{"compound": "O at the symmetric Σ11 (113)[1-10] tilt GB in face-centered cubic Cu", "system": "interstitial, 1.18 solute atoms per nm²", "method": "r2SCAN", "shortest O-Cu contact [angstrom]": 2.04, "Bader charge of the O solute [e]": -1.14, "segregation-induced normal expansion of the grain boundary, relative to the undecorated boundary [angstrom]": 0.05}